Hg₂Pb₂Se₃Te [Pm, No. 6]
functional: MACE-MPA-0 (machine-learned potential)
lowest optical phonon at the zone centre (negative if imaginary): 16.31 cm⁻¹

Ruddlesden-Popper ZrSr₂O₄ [I4/mmm, No. 139], -3% (001) biaxial strain
functional: GGA-PBEsol
hole mass (harmonic mean over directions): 1.420 m_e
energy relative to the unstrained cell: 25.61 meV/atom
mean in-plane stress, positive in tension: -9.430 GPa

ordered In₀.₅Al₀.₅N [P4/mmm, No. 123]
functional: PET-MAD-S 1.6+D3(BJ) (machine-learned potential)
formation energy: -0.50 eV/atom

HgPb₂SeTe₂ [I4mm, No. 107]
functional: PET-OMat-S (machine-learned potential)
volume: 32.4 Å³/atom

InS [C2/m], +0.5% biaxial strain in the (001) plane
functional: r2SCAN+rVV10
mean electron effective mass: 0.30 m_e
measured: unstrained InS (orthorhombic, Pnnm): electron mass 0.4 m_e

Ge₂CdZnO₄ [Cm, No. 8]
functional: GGA-PBE
mean distance from the Ge site to its 4 nearest neighbours: 2.298 Å

FeMnSc₂Si₂ [P4̄m2, No. 115]
functional: revTPSS
net magnetic moment: 0.54 μB/atom

Co3Au3PdZn [P4mm]
functional: GGA-PBEsol
volume: 13.9 Å³/atom

HfSiTe, sheet, +1% biaxial strain in its plane
functional: GGA-PBEsol
work function: 4.70 eV

AlGaNP [Pmm2, No. 25]
functional: SevenNet-0 (machine-learned potential)
shear modulus (Hill average): 35.95 GPa
Young's modulus (Hill average): 94.74 GPa
Poisson's ratio (Hill average): 0.318
Vickers hardness (empirical estimate): 5.428 GPa
longitudinal speed of sound in a polycrystal: 5.998 km/s
transverse speed of sound in a polycrystal: 3.100 km/s

CoCdO₃ [Pm3̄m, No. 221]
functional: GGA-PBEsol
formation energy: -0.76 eV/atom

HfSe2 [P-3m1], on the lattice of HfS2
functional: PBE+D3(BJ)
mean distance to the nearest neighbour: 2.628 Å
mean distance from the Se site to its 3 nearest neighbours: 2.628 Å